DFT results

orthorhombic YFeO3 (space group Pnma) | B3LYP | static k value: 32.0
rutile MnF2 (space group P42/mnm) | BLYP | static k value: 9.5